## silicon, defect pair of a substitutional Al atom and a substitutional N atom (Al_Si–N_Si), charge -1, spin 1/2, about Cs symmetry, nucleus: Si with 3 Si at 2.33 Å, with the most spin
PBEsol on HSE06 geometries results
remark: the isotropic part lacks core polarization
²⁹Si a_iso: -175 MHz
anisotropic ²⁹Si hyperfine constant b (A∥ = a + 2b): -44.2 MHz